Crystal, Space group, Functional, Result
orthorhombic Cs-In-Bi compound Cs3InBi2, "Ibam, no. 72", "PBEsol, with the gap widened to HSE06's", high-frequency dielectric constant with the band gap corrected to the HSE06 value 8.8; static dielectric constant with the band gap corrected to the HSE06 value 14.2
tetragonal scandium aluminum silicide Sc2Al5Si (1 1 1) surface, "P4/mmm, no. 123", r2SCAN+rVV10, vacuum work function 4.11 eV